Compound; Space group; Case; Functional; Remark; E_vac − E_F [eV]; experiment
(10-11)-oriented rhombohedral Mo4 V1 W8 surface; R-3m; 3.8 Å slab; DFT (PBEsol); -; 4.29; -
(110)-oriented tetragonal Ge1 Ni1 Ru2 Si2 surface; P4/mmm; 8.4 Å slab; BEEF-vdW; -; 4.99; -
UMoC2; Pnma; (001) surface, 16.5 Å film; LDA+SOC; -; 5.02; -
(100)-oriented orthorhombic Ca1 Mn2 N1 P1 surface; Cmcm; 5.3 Å slab; HSE06 hybrid DFT; -; 3.28; -
RuPdGeSi; Pmn21; (010) surface, 11.3 Å film; HSE06 hybrid DFT; -; 4.81; -
(110)-oriented tetragonal Al1 Mo4 Nb5 surface; P4/mmm; 9.1 Å slab; r2SCAN+SOC; -; 4.60; -
(10-10)-oriented trigonal As1 S2 Sc3 surface; P-3m1; 12.9 Å slab; DFT (PBEsol); -; 3.62; -
(11-20)-oriented rhombohedral Co3 Cu3 Ni1 surface; R3m; 6.2 Å slab; DFT (PBEsol); -; 4.57; -
(0001)-oriented rhombohedral Ga2 Pt2 Sc1 Zn2 surface; R-3m; 6.9 Å slab; r2SCAN meta-GGA; -; 4.21; -
(11-20)-oriented rhombohedral In3 Te2 surface; R-3m; 6.5 Å slab; vdW-DF3-opt1; -; 4.41; -
(100)-oriented orthorhombic Cu1 Ni2 Ti1 surface; Pmmn; 4.2 Å slab; HSE12s; -; 4.38; -
VPtSe4; -; W substituting for V in a sheet, 1 in 6; DFT (PBEsol); doubtful; 4.60; -
(100)-oriented tetragonal Ge2 Ta2 Ti1 surface; P4/mbm; 6.7 Å slab; r2SCAN meta-GGA; -; 4.32; -
(10-10)-oriented hexagonal Au1 Si1 Y1 surface; P-62m; 18.0 Å slab; r2SCAN meta-GGA; -; 2.94; -
hexagonal Hg (quicksilver); P6_3/mmc; (10-11) surface plane, 10.0 Å slab; HISS; -; 4.20; Hg (solid): work function = 4.49 eV (bulk, stated for liquid or solid)
tolbachite (copper dichloride); -; isolated sheet, 5 ML; DFT-LDA; doubtful; 6.89; -